Calculated properties

When a neutral tungsten-on-rhodium antisite (W_{Rh}) in W₃RhB₃ [Cmcm, no. 63] (42-atom supercell, referenced to the pure elements) is calculated with r2SCAN+SOC, the formation energy is 1.22 eV.

When a neutral hafnium monovacancy (V_{Hf}) in ordered Hf₀.₂₅Ti₀.₇₅Zn [P4/mmm, no. 123] (32-atom supercell, referenced to the pure elements) is calculated with SevenNet-l3i5+D3(BJ) (machine-learned potential), the formation energy is 1.98 eV.